First-principles data

With r²SCAN, we obtain for MnInAl2 (P4/nmm) (remark: the magnetic order is undecided) a maximum magnetic moment on an individual atom of 3.18 μB, a μ0M of 0.05 T, an unsigned degree of spin polarisation at EF of 2 % and an energy change from FM to the most stable non-FM ordering of -40 meV per magnetic atom.
With r²SCAN, we obtain for Fe2 Li2 O9 Ru2 (P-3c1, No. 165) a maximum magnetic moment on an individual atom of 3.64 μB, a μ0M of 0.00 T and an energy change from FM to the most stable non-FM ordering of -341 meV per magnetic atom.
Calculations on Be2 Cu2 O5 (Pm, No. 6) with r²SCAN yield a maximum magnetic moment on an individual atom of 0.62 μB, a μ0M of 0.02 T and an unsigned degree of spin polarisation at EF of 6 %.
With r²SCAN+U+rVV10, we obtain for Bi1 O6 V3 (Pbcm, No. 57) a maximum magnetic moment on an individual atom of 1.50 μB, a μ0M of 0.21 T and an energy change from FM to the most stable non-FM ordering of -18 meV per magnetic atom.
Calculations on Cr2 Mo2 Te5 (P-1, No. 2) with r²SCAN+rVV10 (remark: the magnetic order is undecided) yield a maximum magnetic moment on an individual atom of 3.58 μB and an unsigned degree of spin polarisation at EF of 39 %.
With r²SCAN, we obtain for Cu1 Fe3 Ta2 (P63/mmc, No. 194) a maximum magnetic moment on an individual atom of 2.28 μB, a μ0M of 0.00 T, an unsigned degree of spin polarisation at EF of 0.00 % and an energy change from FM to the most stable non-FM ordering of -57.4 meV per magnetic atom.
Calculations on Au2 Mo1 O6 Ru1 (P21/m, No. 11) with r²SCAN yield a maximum magnetic moment on an individual atom of 0.98 μB, a μ0M of 0.00 T and an energy change from FM to the most stable non-FM ordering of -51 meV per magnetic atom.
Calculations on Cr1 F7 V1 (C2, No. 5) with r²SCAN+U+rVV10 yield a maximum magnetic moment on an individual atom of 2.39 μB, a μ0M of 0.00 T and an energy change from FM to the most stable non-FM ordering of -2 meV per magnetic atom.